Compound	Space group	Case	Method	Remark	Result
MnAl2O4 spinel	Fd-3m	temperature: 300, mass of: Mn, mass: 24.3	Boltzmann equation in r2SCAN, with Mn's mass set to 24.3	without scattering by spins	mean lattice thermal conductivity at 300 K by the Boltzmann equation in r2SCAN, with one element's mass changed 21.00 W/(m K); lattice thermal conductivity in its best direction at 300 K by the Boltzmann equation in r2SCAN, with one element's mass changed 21.00 W/(m K); lattice thermal conductivity in its worst direction at 300 K by the Boltzmann equation in r2SCAN, with one element's mass changed 21.00 W/(m K); ratio of the best direction's lattice thermal conductivity to the worst's at 300 K by the Boltzmann equation in r2SCAN, with one element's mass changed 1.00; mean lattice thermal conductivity with one isotope of each element at 300 K by the Boltzmann equation in r2SCAN, with one element's mass changed 21.04 W/(m K); lattice thermal conductivity along a at 300 K by the Boltzmann equation in r2SCAN, with one element's mass changed 21.00 W/(m K)
Zn2BaO3	Cmc21	temperature: 300	HSE06	-	lattice thermal conductivity in its best direction at 300 K by the Boltzmann equation in HSE06 3.93 W/(m K); mean lattice thermal conductivity with one isotope of each element at 300 K by the Boltzmann equation in HSE06 3.43 W/(m K); share of the heat-carrying phonons' scattering that is by four-phonon collisions at 300 K by the Boltzmann equation in HSE06 8.0 %; free path beyond which half of the heat is carried at 300 K by the Boltzmann equation in HSE06 43.3 nm; lattice thermal conductivity along a at 300 K by the Boltzmann equation in HSE06 2.77 W/(m K); lattice thermal conductivity along b at 300 K by the Boltzmann equation in HSE06 3.49 W/(m K)